First-principles data

Crystal  Case  Theory  Remark  ΔEFS of a substitutional solute, bulk MoSi2 site to MoSi2 fracture surface (negative if bound) [eV]
S substituting for Si at the coincidence interface of tetragonal MoSi2(110) with Si-terminated 3C-SiC(111)  one solute atom per 0.71 nm², matched at 4:9 surface cells, rotated by 0.1°, SiC strained by -2% and -2.3%  r2SCAN  not checked against measurements; an idealized interface, with no sites tried inside the SiC  -2.44